Computed values

## orthorhombic Al1 Ga2 Sb3 [Imm2], -3% strain applied along the [100] axis
HSE06@PBE results
remark: doubtful: the k-mesh, or the interpolation on it, may be too coarse
theoretical band gap: 1.0 eV

## rhombohedral Cd5 Hg3 S7 Se1 [R3m], uniaxial [0001] strain of +4.5%, laterally clamped
GGA-PBE results
theoretical band gap: 0.0 eV